{"compound": "rhodium", "space_group": "Fm-3m, cubic", "system": "Ti_Rh-C_i pair, 3.36 Å pair in a 108-site cell, 3 host atoms common to both first shells, C–Rh coordination number 6", "method": "DFT-r2SCAN", "closest C-Rh contact [angstrom]": 2.00}